Relaxed structures from a DFT study of interstitial Ge at the 30° Shockley partial in Si (Fd-3m)

They can include metastable forms and reference structures, such as a clean host or a free molecule. Learned potentials proposed many of the starting structures, and made any amorphous part.

The defect in the perfect supercell (GeSi576, charge +1, net moment 1 μB), relaxed in r2SCAN:
577
Lattice="20.0042 -18.8602 0 20.0042 18.8602 0 0 0 15.3993" pbc="T T T"
Si 20.003 -16.506 0.001
Si 22.225 -15.724 0.001
Si 22.218 -13.369 0.001
Si 15.563 -13.348 0.001
Si 17.785 -12.569 0.001
Si 24.44 -12.591 0.002
Si 11.113 -10.213 0.001
Si 17.781 -10.213 0.001
Si 24.426 -10.238 0
Si 26.651 -9.476 0.001
Si 13.336 -9.429 0.001
Si 20.003 -9.43 0.001
Si 13.335 -7.072 0.001
Si 19.996 -7.074 0.001
Si 26.517 -7.131 0.005
Si 28.725 -6.372 0.038
Si 8.892 -6.286 0.001
Si 15.557 -6.287 0.001
Si 22.216 -6.286 0.001
Si 8.892 -3.929 0.001
Si 15.558 -3.93 0.001
Si 22.219 -3.929 0.002
Si 35.577 -3.931 0.008
Si 4.448 -3.144 0.001
Si 11.114 -3.144 0.001
Si 17.78 -3.145 0.001
Si 24.44 -3.14 0.003
Si 31.14 -2.956 0.036
Si 4.446 -0.787 0.001
Si 11.114 -0.788 0.001
Si 17.781 -0.788 0.001
Si 24.445 -0.783 0.002
Si 37.789 -0.785 0.002
Si 31.12 -0.621 0.005
Si 0.003 -0.002 0.001
Si 6.669 -0.003 0.001
Si 13.337 -0.003 0.001
Si 20.003 -0.001 0.001
Si 26.665 0.007 0.003
Si 33.376 0.035 0.001
Si 6.668 2.354 0.001
Si 13.338 2.354 0.001
Si 20.005 2.356 0.001
Si 26.67 2.364 0.002
Si 33.352 2.387 0
Si 8.891 3.137 0.001
Si 15.56 3.138 0.001
Si 22.226 3.143 0.001
Si 28.89 3.153 0.001
Si 35.575 3.158 0.002
Si 8.89 5.494 0.002
Si 15.563 5.495 0.001
Si 22.228 5.5 0.001
Si 28.893 5.509 0.001
Si 11.115 6.273 0.002
Si 17.784 6.283 0
Si 24.45 6.288 0.001
Si 31.117 6.29 0.001
Si 11.119 8.629 0.008
Si 17.787 8.64 0.001
Si 24.451 8.645 0.001
Si 13.346 9.4 0
Si 20.008 9.428 0
Si 26.673 9.432 0.001
Si 20.011 11.785 0.001
Si 26.674 11.789 0.001
Si 15.589 12.573 0.001
Si 22.232 12.573 0.001
Si 22.23 14.93 0.001
Si 17.793 15.718 0.002
Si 18.896 -15.716 1.927
Si 18.891 -13.359 1.927
Si 25.556 -13.367 1.927
Si 14.448 -12.569 1.927
Si 21.113 -12.577 1.927
Si 14.446 -10.213 1.927
Si 21.109 -10.22 1.927
Si 27.775 -10.228 1.931
Si 10.002 -9.428 1.926
Si 16.669 -9.429 1.926
Si 23.331 -9.436 1.929
Si 10.003 -7.072 1.926
Si 16.666 -7.073 1.926
Si 23.307 -7.077 1.935
Si 12.224 -6.287 1.926
Si 18.887 -6.288 1.927
Si 32.237 -6.294 1.935
Si 5.559 -3.929 1.926
Si 12.225 -3.93 1.926
Si 18.89 -3.931 1.926
Si 25.543 -3.927 1.929
Si 7.781 -3.144 1.926
Si 14.447 -3.145 1.926
Si 21.111 -3.143 1.928
Si 34.478 -3.132 1.933
Si 1.113 -0.787 1.927
Si 7.78 -0.788 1.926
Si 14.448 -0.788 1.926
Si 21.113 -0.786 1.926
Si 27.775 -0.771 1.93
Si 34.459 -0.775 1.931
Si 3.336 -0.002 1.926
Si 10.003 -0.003 1.926
Si 16.67 -0.003 1.926
Si 23.335 0.001 1.928
Si 36.682 0.005 1.927
Si 3.333 2.354 1.926
Si 10.003 2.354 1.926
Si 16.672 2.353 1.926
Si 23.337 2.359 1.926
Si 29.999 2.388 1.935
Si 36.677 2.363 1.927
Si 5.556 3.137 1.927
Si 12.226 3.137 1.927
Si 18.893 3.141 1.926
Si 25.559 3.147 1.928
Si 32.231 3.152 1.929
Si 12.227 5.493 1.928
Si 18.895 5.498 1.925
Si 25.561 5.504 1.926
Si 32.229 5.509 1.927
Si 7.776 6.275 1.927
Si 14.451 6.276 1.927
Si 21.117 6.285 1.925
Si 27.782 6.292 1.927
Si 14.456 8.632 1.931
Si 21.119 8.642 1.925
Si 27.784 8.648 1.926
Si 9.999 9.399 1.933
Si 16.676 9.425 1.925
Si 23.34 9.43 1.925
Si 16.683 11.783 1.932
Si 23.342 11.787 1.925
Si 18.903 12.572 1.927
Si 25.563 12.574 1.926
Si 18.9 14.929 1.928
Si 21.121 15.716 1.927
Si 29.975 -7.107 1.958
Si 25.521 -6.283 1.956
Si 32.249 -3.89 1.956
Si 27.763 -3.13 1.959
Si 29.988 0.036 1.956
Si 22.229 5.5 3.85
Si 17.784 6.283 3.85
Si 20.009 9.428 3.85
Si 26.674 11.789 3.85
Si 20.005 -16.503 3.852
Si 22.228 -15.719 3.852
Si 15.558 -13.357 3.852
Si 22.225 -13.362 3.852
Si 17.781 -12.574 3.852
Si 24.447 -12.578 3.852
Si 11.113 -10.212 3.851
Si 17.778 -10.217 3.852
Si 24.443 -10.221 3.853
Si 13.336 -9.428 3.851
Si 20 -9.432 3.853
Si 26.666 -9.437 3.854
Si 13.334 -7.072 3.851
Si 19.991 -7.075 3.855
Si 26.66 -7.08 3.858
Si 8.892 -6.286 3.85
Si 15.556 -6.287 3.852
Si 22.209 -6.287 3.861
Si 28.88 -6.287 3.874
Si 8.892 -3.93 3.851
Si 15.557 -3.93 3.851
Si 22.219 -3.93 3.854
Si 28.895 -3.931 3.864
Si 35.575 -3.933 3.858
Si 4.449 -3.144 3.851
Si 11.114 -3.145 3.851
Si 17.78 -3.145 3.851
Si 24.441 -3.142 3.858
Si 31.112 -3.13 3.873
Si 4.447 -0.787 3.851
Si 11.114 -0.788 3.851
Si 17.781 -0.789 3.85
Si 24.446 -0.784 3.853
Si 31.12 -0.773 3.858
Si 37.79 -0.785 3.852
Si 0.004 0 3.852
Si 6.669 -0.003 3.851
Si 13.337 -0.004 3.851
Si 20.003 -0.001 3.851
Si 26.667 0.007 3.858
Si 33.343 0.007 3.854
Si 6.668 2.354 3.852
Si 13.338 2.353 3.851
Si 20.005 2.356 3.85
Si 26.67 2.364 3.854
Si 33.342 2.364 3.853
Si 8.891 3.138 3.851
Si 15.561 3.136 3.851
Si 22.226 3.143 3.851
Si 35.565 3.146 3.852
Si 28.889 3.16 3.861
Si 8.891 5.495 3.852
Si 15.563 5.493 3.851
Si 28.892 5.514 3.855
Si 11.116 6.276 3.853
Si 24.45 6.288 3.851
Si 31.117 6.292 3.852
Si 11.12 8.632 3.858
Si 17.787 8.64 3.85
Si 24.451 8.645 3.85
Si 13.343 9.416 3.854
Si 26.673 9.432 3.851
Si 13.362 11.769 3.875
Si 20.013 11.785 3.851
Si 15.574 12.571 3.855
Si 22.233 12.573 3.851
Si 22.231 14.93 3.851
Si 17.791 15.717 3.853
Si 18.894 -15.717 5.776
Si 18.892 -13.36 5.776
Si 25.56 -13.363 5.776
Si 14.447 -12.572 5.776
Si 21.114 -12.575 5.776
Si 14.445 -10.215 5.776
Si 21.112 -10.218 5.777
Si 27.783 -10.221 5.777
Si 10.002 -9.428 5.776
Si 16.668 -9.43 5.777
Si 23.334 -9.433 5.777
Si 10.002 -7.071 5.776
Si 16.664 -7.074 5.777
Si 23.33 -7.076 5.778
Si 30.011 -7.079 5.783
Si 12.223 -6.286 5.776
Si 18.884 -6.288 5.779
Si 25.552 -6.288 5.781
Si 32.231 -6.289 5.77
Si 5.56 -3.929 5.775
Si 12.224 -3.93 5.776
Si 18.889 -3.931 5.777
Si 25.557 -3.93 5.778
Si 32.235 -3.932 5.782
Si 7.782 -3.144 5.776
Si 14.447 -3.145 5.776
Si 21.11 -3.143 5.778
Si 27.778 -3.14 5.783
Si 34.456 -3.142 5.776
Si 1.114 -0.787 5.776
Si 7.781 -0.788 5.776
Si 14.448 -0.789 5.775
Si 21.113 -0.786 5.777
Si 27.782 -0.783 5.779
Si 34.455 -0.784 5.777
Si 3.337 -0.001 5.776
Si 10.003 -0.003 5.776
Si 16.671 -0.005 5.775
Si 23.335 0.001 5.778
Si 30.003 0.008 5.781
Si 36.678 0.002 5.776
Si 3.335 2.356 5.776
Si 10.003 2.354 5.776
Si 16.673 2.35 5.774
Si 23.337 2.358 5.776
Si 30.006 2.365 5.778
Si 36.675 2.359 5.776
Si 5.557 3.14 5.776
Si 12.226 3.136 5.776
Si 18.893 3.14 5.775
Si 25.558 3.147 5.778
Si 32.229 3.148 5.777
Si 12.229 5.492 5.777
Si 18.896 5.497 5.774
Si 25.56 5.504 5.777
Si 32.228 5.505 5.776
Si 7.779 6.282 5.776
Si 14.452 6.275 5.776
Si 21.118 6.285 5.775
Si 27.781 6.294 5.779
Si 14.455 8.631 5.775
Si 21.12 8.642 5.774
Si 27.783 8.65 5.777
Si 10.001 9.424 5.776
Si 16.675 9.426 5.774
Si 23.341 9.43 5.775
Si 16.684 11.784 5.775
Si 23.346 11.787 5.774
Si 18.905 12.572 5.776
Si 25.566 12.575 5.774
Si 18.901 14.929 5.777
Si 21.122 15.717 5.776
Si 20.005 -16.503 7.701
Si 22.228 -15.718 7.701
Si 15.558 -13.358 7.701
Si 22.226 -13.361 7.701
Si 17.781 -12.574 7.701
Si 24.448 -12.577 7.701
Si 11.112 -10.214 7.701
Si 17.779 -10.217 7.701
Si 24.447 -10.22 7.7
Si 13.334 -9.429 7.701
Si 20.001 -9.432 7.701
Si 26.669 -9.434 7.7
Si 13.332 -7.072 7.701
Si 19.998 -7.075 7.701
Si 26.669 -7.077 7.701
Si 8.892 -6.286 7.701
Si 15.553 -6.287 7.701
Si 22.22 -6.288 7.702
Si 28.891 -6.288 7.701
Si 8.892 -3.929 7.701
Si 15.556 -3.931 7.701
Si 22.223 -3.93 7.701
Si 28.895 -3.93 7.702
Si 35.571 -3.93 7.698
Si 4.45 -3.143 7.7
Si 11.114 -3.145 7.701
Si 17.779 -3.145 7.701
Si 24.445 -3.143 7.702
Si 31.116 -3.141 7.701
Si 4.448 -0.787 7.7
Si 11.114 -0.788 7.7
Si 17.781 -0.789 7.701
Si 24.447 -0.785 7.701
Si 31.12 -0.783 7.701
Si 37.789 -0.786 7.7
Si 0.003 0 7.7
Si 6.67 -0.002 7.7
Si 13.337 -0.005 7.7
Si 20.002 -0.001 7.701
Si 26.669 0.003 7.702
Si 33.342 0.003 7.7
Si 6.669 2.355 7.7
Si 13.338 2.351 7.7
Si 20.004 2.356 7.7
Si 26.671 2.361 7.701
Si 33.341 2.361 7.7
Si 8.891 3.139 7.7
Si 15.562 3.132 7.699
Si 22.226 3.143 7.701
Si 28.892 3.149 7.702
Si 35.564 3.145 7.701
Si 8.891 5.496 7.7
Si 15.567 5.486 7.695
Si 22.228 5.5 7.7
Si 28.894 5.506 7.701
Si 11.115 6.279 7.699
Si 17.785 6.281 7.699
Si 24.449 6.289 7.701
Si 31.116 6.29 7.701
Si 11.116 8.636 7.698
Si 17.789 8.639 7.696
Si 24.451 8.645 7.7
Si 13.338 9.422 7.693
Si 20.01 9.428 7.698
Si 26.672 9.435 7.701
Si 13.346 11.78 7.68
Si 20.02 11.785 7.695
Si 26.674 11.791 7.701
Si 15.566 12.573 7.693
Si 22.239 12.573 7.699
Si 22.233 14.93 7.7
Si 17.788 15.717 7.699
Si 18.894 -15.717 9.625
Si 18.892 -13.36 9.625
Si 25.56 -13.363 9.625
Si 14.447 -12.572 9.625
Si 21.115 -12.575 9.625
Si 14.445 -10.215 9.625
Si 21.112 -10.218 9.625
Si 27.782 -10.222 9.623
Si 10.002 -9.428 9.625
Si 16.668 -9.43 9.625
Si 23.334 -9.433 9.624
Si 10.002 -7.071 9.626
Si 16.664 -7.074 9.624
Si 23.331 -7.076 9.625
Si 30.008 -7.083 9.619
Si 12.223 -6.286 9.626
Si 18.885 -6.288 9.623
Si 25.554 -6.287 9.622
Si 32.227 -6.286 9.588
Si 5.559 -3.929 9.626
Si 12.224 -3.93 9.626
Si 18.889 -3.931 9.626
Si 25.557 -3.93 9.625
Si 32.238 -3.928 9.619
Si 7.781 -3.144 9.626
Si 14.446 -3.145 9.626
Si 21.111 -3.143 9.625
Si 27.778 -3.14 9.622
Si 34.458 -3.14 9.621
Si 1.115 -0.786 9.625
Si 7.78 -0.788 9.625
Si 14.448 -0.789 9.626
Si 21.113 -0.786 9.625
Si 27.782 -0.783 9.625
Si 34.456 -0.783 9.623
Si 3.337 -0.001 9.625
Si 10.003 -0.003 9.625
Si 16.67 -0.004 9.626
Si 23.335 0.001 9.625
Si 30.003 0.006 9.623
Si 36.679 0.002 9.624
Si 3.335 2.356 9.625
Si 10.003 2.353 9.625
Si 16.672 2.352 9.625
Si 23.337 2.358 9.625
Si 30.006 2.364 9.625
Si 36.676 2.359 9.625
Si 5.557 3.14 9.625
Si 12.226 3.135 9.624
Si 18.893 3.14 9.625
Si 25.558 3.146 9.625
Si 32.229 3.147 9.624
Si 12.228 5.492 9.622
Si 18.896 5.497 9.624
Si 25.56 5.504 9.625
Si 32.228 5.504 9.625
Si 7.779 6.281 9.624
Si 14.454 6.267 9.617
Si 21.117 6.285 9.625
Si 27.781 6.294 9.623
Si 14.46 8.62 9.605
Si 21.12 8.642 9.624
Si 27.783 8.65 9.624
Si 10 9.421 9.621
Si 16.678 9.424 9.62
Si 23.341 9.43 9.625
Si 16.696 11.782 9.605
Si 23.344 11.787 9.625
Si 18.913 12.573 9.617
Si 25.564 12.575 9.626
Si 18.902 14.93 9.622
Si 21.123 15.717 9.624
Si 13.418 11.729 11.423
Si 20.005 -16.503 11.55
Si 15.558 -13.357 11.55
Si 22.225 -13.362 11.55
Si 17.781 -12.574 11.55
Si 24.448 -12.579 11.55
Si 11.113 -10.212 11.55
Si 17.778 -10.217 11.55
Si 24.444 -10.222 11.549
Si 20 -9.432 11.549
Si 26.667 -9.438 11.546
Si 19.992 -7.075 11.547
Si 26.661 -7.082 11.546
Si 22.21 -6.287 11.543
Si 28.878 -6.279 11.527
Si 22.22 -3.93 11.55
Si 28.892 -3.928 11.547
Si 35.577 -3.928 11.538
Si 24.442 -3.142 11.547
Si 31.105 -3.132 11.527
Si 31.122 -0.773 11.546
Si 37.79 -0.785 11.549
Si 0.004 0 11.55
Si 26.668 0.005 11.547
Si 33.345 0.007 11.546
Si 6.668 2.354 11.55
Si 13.337 2.353 11.55
Si 26.67 2.363 11.55
Si 33.342 2.364 11.549
Si 8.891 3.138 11.55
Si 15.56 3.136 11.55
Si 35.565 3.146 11.55
Si 28.889 3.159 11.543
Si 8.89 5.494 11.549
Si 15.564 5.493 11.547
Si 22.228 5.5 11.55
Si 28.893 5.513 11.547
Si 11.115 6.273 11.548
Si 17.785 6.282 11.549
Si 31.117 6.292 11.549
Si 11.116 8.629 11.538
Si 17.788 8.639 11.546
Si 13.348 9.383 11.532
Si 20.009 9.428 11.549
Si 20.013 11.785 11.547
Si 15.606 12.576 11.532
Si 22.233 12.573 11.55
Si 22.231 14.93 11.55
Si 17.794 15.718 11.548
Si 22.228 -15.719 11.55
Si 13.335 -9.428 11.55
Si 13.334 -7.072 11.55
Si 8.892 -6.286 11.551
Si 15.556 -6.287 11.55
Si 8.892 -3.929 11.551
Si 15.557 -3.93 11.551
Si 4.448 -3.144 11.55
Si 11.114 -3.145 11.551
Si 17.78 -3.145 11.551
Si 4.447 -0.787 11.55
Si 11.114 -0.788 11.55
Si 17.781 -0.789 11.551
Si 24.446 -0.784 11.55
Si 6.669 -0.003 11.55
Si 13.337 -0.004 11.55
Si 20.003 -0.001 11.55
Si 20.004 2.356 11.55
Si 22.226 3.143 11.55
Si 24.45 6.288 11.55
Si 24.451 8.645 11.55
Si 26.673 9.432 11.55
Si 26.674 11.789 11.551
Si 32.344 -6.368 13.35
Si 29.98 -7.109 13.429
Si 32.254 -3.893 13.429
Si 18.896 -15.716 13.475
Si 18.891 -13.359 13.475
Si 25.556 -13.367 13.475
Si 14.449 -12.569 13.475
Si 21.113 -12.577 13.475
Si 14.447 -10.213 13.475
Si 21.108 -10.22 13.474
Si 27.772 -10.23 13.47
Si 10.002 -9.428 13.475
Si 16.669 -9.429 13.475
Si 23.33 -9.436 13.472
Si 10.002 -7.071 13.475
Si 16.666 -7.073 13.475
Si 23.308 -7.079 13.467
Si 12.224 -6.287 13.476
Si 18.888 -6.287 13.475
Si 25.523 -6.285 13.451
Si 5.558 -3.929 13.475
Si 12.225 -3.93 13.475
Si 18.89 -3.931 13.475
Si 25.546 -3.927 13.476
Si 7.781 -3.144 13.475
Si 14.447 -3.145 13.476
Si 21.111 -3.143 13.475
Si 27.766 -3.132 13.452
Si 34.492 -3.131 13.476
Si 1.113 -0.787 13.475
Si 7.78 -0.788 13.475
Si 14.448 -0.788 13.475
Si 21.113 -0.786 13.475
Si 27.776 -0.773 13.477
Si 34.46 -0.771 13.47
Si 3.336 -0.002 13.475
Si 10.003 -0.003 13.475
Si 16.67 -0.003 13.475
Si 23.335 0.001 13.475
Si 29.991 0.034 13.451
Si 36.684 0.005 13.475
Si 3.333 2.354 13.475
Si 10.003 2.354 13.475
Si 16.672 2.353 13.475
Si 23.337 2.359 13.475
Si 30.001 2.387 13.467
Si 36.678 2.363 13.475
Si 5.556 3.137 13.475
Si 12.226 3.137 13.475
Si 18.893 3.141 13.475
Si 25.558 3.146 13.475
Si 32.231 3.153 13.472
Si 12.227 5.494 13.474
Si 18.895 5.498 13.474
Si 25.561 5.504 13.475
Si 32.23 5.509 13.474
Si 7.776 6.274 13.475
Si 14.451 6.275 13.473
Si 21.117 6.285 13.475
Si 27.782 6.292 13.475
Si 14.459 8.631 13.47
Si 21.119 8.642 13.474
Si 27.784 8.648 13.475
Si 10.003 9.387 13.476
Si 16.678 9.423 13.472
Si 23.34 9.43 13.475
Si 16.685 11.78 13.47
Si 23.342 11.787 13.475
Si 18.904 12.572 13.473
Si 25.563 12.574 13.475
Si 18.899 14.929 13.474
Si 21.121 15.716 13.475
Ge 30.958 -5.39 15.136
Si 28.842 -3.892 15.397
Si 13.382 11.754 15.387
